First-principles data

HISS predicts that interstitial H in amorphous In2O3 (in cells of 150 atoms) (150-atom model no. 5, E_F = E_CBM, chemical potential from ½H₂) (remark: a learned potential made the glass; the activation energy is too high, to judge by measurements on In-Ga-Zn oxides) has an E_f + E_m (lowest formation energy, long-range migration barrier), q = +1 of 0.02 eV.
r2SCAN on r2SCAN+rVV10 geometries predicts that one triplet O2 molecule in amorphous CaMgSi2O6 (at one cell's bottleneck, in a ring of 2 Ca, 1 Mg, 3 Si and 6 O atoms, centred 1.74 Å from the nearest atom of the undisturbed glass, closest contact O to O 2.30 Å) (remark: not checked against measurements; a learned potential made the glass; bonds of the glass change; the search can miss sites where the gas takes an electron or reacts; a lower path may be missing) has an overall permeation barrier along the optimal minimum-energy path (MEP) through the glass, referenced to the isolated gas species of 3.07 eV and an energy barrier for diffusion along the easiest path through the glass (highest point minus lowest-energy site) of 2.42 eV.